DFT results

| Compound | Symmetry | Functional | Energy of formation [eV per atom] |
|---|---|---|---|
| Tm2CuFeO6 | P21/c | r²SCAN+U | -2.6 |